r2SCAN meta-GGA run on Zn4RhY (space group F-43m, no. 216) finished: electron effective mass = 0.75 m₀
r2SCAN+rVV10 run on C17H12O4 (space group P-1) finished: electron effective mass = 7.70 m₀
r2SCAN+rVV10 run on KCsSe (space group Pnma, no. 62) finished: electron effective mass = 0.29 m₀
r2SCAN meta-GGA run on ZrTiIr2As2 (space group Pm) finished: electron effective mass = 0.21 m₀
r2SCAN+rVV10 run on C12H32Au2Cl8N2O6 (space group P-1, no. 2) finished: electron effective mass = 2.40 m₀
r2SCAN+rVV10 run on C16H18BrNO4 (space group P21, no. 4) finished: electron effective mass = 20.00 m₀
r2SCAN+rVV10 run on PmCl3 (space group P63/mmc) finished: electron effective mass = 0.82 m₀
r2SCAN+U run on Fe5O7 (space group Cm, no. 8) finished: electron effective mass = 2.60 m₀
r2SCAN meta-GGA run on Ti2Er2O5S2 (space group I4/mmm, no. 139) finished: electron effective mass = 0.92 m₀
r2SCAN+rVV10 run on Cs2TcOBr5 (space group I4mm) finished: electron effective mass = 8.00 m₀
r2SCAN+rVV10 run on CsBr4 (space group P21/c) finished: electron effective mass = 23.00 m₀
r2SCAN+rVV10 run on UIn2I4Cl2 (space group C2/m, no. 12) finished: electron effective mass = 4.80 m₀
r2SCAN+rVV10 run on TaBrCl4 (space group P-1, no. 2) finished: electron effective mass = 6.10 m₀
r2SCAN+rVV10 run on CsUV3O11 (space group P21/c) finished: electron effective mass = 2.00 m₀
r2SCAN+rVV10 run on NpCa2Tl3Se6 (space group C2/m, no. 12) finished: electron effective mass = 5.10 m₀
r2SCAN meta-GGA run on ScPb2SbO6 (space group C2/c, no. 15) finished: electron effective mass = 0.38 m₀